compound & case & method & remark & Bader charge of the reacting Hf atom at the transition state [e] & Bader charge of the reacting F atom at the transition state [e] & Bader charge of the reacting B atom at the transition state [e] & Bader charge of the reacting O atom at the transition state [e] \\
\hline
fluorinated monoclinic HfO2(-111), with 18.3 F per nm² & ligand transfer F* + B(OCH3)3 → OCH3* + BF(OCH3)2, which hands OCH3 to a top Hf atom (originally bonded to 5 F and 3 O), 1.31 nm² cell & r2SCAN+rVV10 & the starting site has a lower form; the surface is metastable, as it has a lower form & 2.80 & -0.84 & 2.43 & -1.20 \\